Crystal & Symmetry & System & Functional & Remark & Result \\
\hline
Sc$_{2}$AlSi$_{2}$ & C2/m, no. 12 & substitutional gallium impurity at the silicon site, 1 in every 12 substituted & DFT-r2SCAN & - & DOS near E$_{F}$ (about ±0.4 eV) 0.459 states/eV per atom \\
CrTi2ZrN4 & P4/mmm & - & DFT-PBEsol & - & DOS near E$_{F}$ (about ±0.4 eV) 0.427 states/eV per atom; spin polarization around the Fermi energy 3.98 %; maximum site-projected spin moment 2.249 Bohr magnetons \\
Ru$_{7}$Ir$_{5}$ & P3m1, no. 156 & substitutional palladium impurity at the ruthenium site (site 3 of 7), with 14.3% palladium & DFT-HSE06 & - & DOS near E$_{F}$ (about ±0.4 eV) 0.726 states/eV per atom \\
W$_{5}$Si$_{3}$ & C2/c, no. 15 & - & HSE12s & - & DOS near E$_{F}$ (about ±0.4 eV) 0.482 states/eV per atom \\
ZrTaSn$_{2}$S$_{8}$ & P2/m, no. 10 & neutral tin interstitial, cell size N$_{atoms}$ = 24 & HSE06+D3(BJ) & - & DOS near E$_{F}$ (about ±0.4 eV) 0.191 states/eV per atom \\
Ta$_{2}$AlC MAX phase & - & substitutional beryllium impurity at the aluminum site, with 12.5% beryllium & DFT-r2SCAN & - & DOS near E$_{F}$ (about ±0.4 eV) 0.290 states/eV per atom \\
FeCo6P4 & P-6m2 & Ni substituting for Co (4-fold site), 1 in 18 & DFT-PBEsol & not the ground state & DOS near E$_{F}$ (about ±0.4 eV) 0.801 states/eV per atom; spin polarization around the Fermi energy -36.20 %; M$_{tot}$ per cell 6.263 Bohr magnetons; maximum site-projected spin moment 2.602 Bohr magnetons \\
Zr$_{2}$NiGe$_{2}$ & C2/m, no. 12 & substitutional copper impurity at the nickel site, 1 in every 6 substituted & OFR2 & - & DOS near E$_{F}$ (about ±0.4 eV) 0.518 states/eV per atom \\
Zr$_{2}$Ag$_{3}$ & I4/mmm, no. 139 & substitutional niobium impurity at the zirconium site, 1 in every 10 substituted & BLYP & - & DOS near E$_{F}$ (about ±0.4 eV) 0.576 states/eV per atom \\
NbO & Pm-3m & Pb substituting for Nb, 1 in 12 & DFT-r2SCAN & - & DOS near E$_{F}$ (about ±0.4 eV) 0.351 states/eV per atom \\
Pd$_{5}$Al$_{2}$ & C2/c, no. 15 & substitutional platinum impurity at the palladium site (12-fold site), 1 in every 20 substituted & DFT-HSE06 & - & DOS near E$_{F}$ (about ±0.4 eV) 0.259 states/eV per atom \\
HfNbTi$_{2}$O$_{8}$ & Cmmm, no. 65 & - & DFT-HSE06 & - & DOS near E$_{F}$ (about ±0.4 eV) 0.104 states/eV per atom; spin polarization around the Fermi energy 92.84 %; maximum site-projected spin moment 0.359 Bohr magnetons \\
B2 NiAl & - & - & r²SCAN+rVV10+SOC & - & DOS near E$_{F}$ (about ±0.4 eV) 0.434 states/eV per atom \\
Hf3Co4Si4 & Immm & neutral Co-on-Hf antisite (6-fold site), 33-atom cell & DFT-r2SCAN & - & DOS near E$_{F}$ (about ±0.4 eV) 0.549 states/eV per atom; spin polarization around the Fermi energy -8.28 %; M$_{tot}$ per cell 4.984 Bohr magnetons; maximum site-projected spin moment 1.606 Bohr magnetons \\
Fe$_{3}$Co$_{5}$ & I4/mmm, no. 139 & - & DFT-HSE06 & - & DOS near E$_{F}$ (about ±0.4 eV) 0.372 states/eV per atom; spin polarization around the Fermi energy -39.99 %; maximum site-projected spin moment 3.160 Bohr magnetons \\
RhNi5In3Sn3 & Pmm2 & - & DFT-PBEsol & - & DOS near E$_{F}$ (about ±0.4 eV) 0.501 states/eV per atom \\
Ca2In3 & Fdd2 & Mg substituting for In (site 1 of 2), 1 in 18 & DFT-PBEsol & - & DOS near E$_{F}$ (about ±0.4 eV) 0.527 states/eV per atom \\
TaMoTe$_{4}$ & - & substitutional bismuth impurity at the tellurium site (site 2 of 4) in a sheet, 1 in every 24 substituted & DFT (LDA) & - & DOS near E$_{F}$ (about ±0.4 eV) 0.441 states/eV per atom \\
PdGa$_{5}$ & I4/mcm, no. 140 & - & DFT-PBEsol & doubtful & DOS near E$_{F}$ (about ±0.4 eV) 0.246 states/eV per atom \\
Mn2TiCrTe6 & R3 & Fe substituting for Mn (next to 6 Te and 1 Ti), 1 in 8 & DFT-PBEsol & - & DOS near E$_{F}$ (about ±0.4 eV) 0.698 states/eV per atom; spin polarization around the Fermi energy -0.59 %; M$_{tot}$ per cell 9.178 Bohr magnetons; maximum site-projected spin moment 3.348 Bohr magnetons \\
Pd$_{3}$Ag$_{5}$ & Cmmm, no. 65 & neutral missing palladium atom (next to 10 Ag and 2 Pd), cell size N$_{atoms}$ = 32 & DFT-HSE06 & - & DOS near E$_{F}$ (about ±0.4 eV) 0.244 states/eV per atom \\
inverse Heusler Mn$_{2}$CoGe & F$\bar{4}$3m, no. 216 & - & MS1 & doubtful & DOS near E$_{F}$ (about ±0.4 eV) 0.420 states/eV per atom; spin polarization around the Fermi energy 94.91 %; maximum site-projected spin moment 2.989 Bohr magnetons \\
Cd7ZnO8 & P4/mmm & Cu substituting for Cd (site 3 of 4), 1 in 14 & DFT-r2SCAN & doubtful: two programs disagree under PBEsol & DOS near E$_{F}$ (about ±0.4 eV) 0.041 states/eV per atom; M$_{tot}$ per cell 1.048 Bohr magnetons; maximum site-projected spin moment 0.659 Bohr magnetons \\
Ti$_{4}$GaSiC$_{2}$ & P$\bar{6}$m2, no. 187 & neutral titanium on the gallium site, cell size N$_{atoms}$ = 32 & DFT-r2SCAN & - & DOS near E$_{F}$ (about ±0.4 eV) 0.465 states/eV per atom \\